Computed values

crystal	system	method	bonded Mo–H distance [angstrom]	length of the shortest molybdenum–molybdenum bond [angstrom]	length of the longest molybdenum–molybdenum bond [angstrom]	shortest surface–adsorbate Mo–C distance [angstrom]	Mo-C bond length to adsorbate (max) [angstrom]
Mo(110) (clean surface)	surface Mo atom (bonded to H and 10 Mo, and to 2 C of the adsorbate; 0.1 Å above the adsorbate-free surface's top heavy atom) beside intact adsorbed acetylacetone (enol), coverage 0.89 per nm²	r2SCAN+rVV10	2.04	2.70	3.17	2.40	2.55